Calculated properties

According to r2SCAN, Cd4O5Sr [I4/m] has a me* of 0.21 m_e.
According to PBEsol+D3(BJ), Zn2Sb2O7 [C2/m] has a me* of 0.27 m_e.
According to OFR2, Ag3GaIn2O6 [C2/m] has a me* of 0.30 m_e.
At the r2SCAN level, Cd3Hg2Se6Zn [P1] shows a me* of 0.05 m_e.
According to r2SCAN, GaO2SY [P4mm] has a me* of 0.27 m_e.
At the r2SCAN-L level, RbHCl2 [I4/mcm] shows a me* of 0.44 m_e.
At the PBEsol level, AuBr3Cs4 [Cmmm] shows a me* of 0.61 m_e.
According to mBEEF, Ba3MgO4 [Pmmm] (remark: doubtful) has a me* of 0.61 m_e.
According to r2SCAN, BeCd3Se3Te [R3m] has a me* of 0.14 m_e.
According to GLLB-SC, PbCaS2 [R-3m] has a me* of 0.33 m_e.
According to LDA, C3HfSi2 [Imm2] has a me* of 0.31 m_e.
At the PBEsol level, CsKSe [F-43m] shows a me* of 0.33 m_e.
At the PBEsol level, AgCd2GaS4 [I-42m] shows a me* of 0.12 m_e.
At the PBEsol level, Lu4SSe5 [P-1] (remark: doubtful) shows a me* of 0.37 m_e.
According to r2SCAN, LaO4Sb [Cmmm] has a me* of 0.39 m_e.
At the r2SCAN+SOC level, K4Na3LiS2Se2 [Fmm2] shows a me* of 0.30 m_e.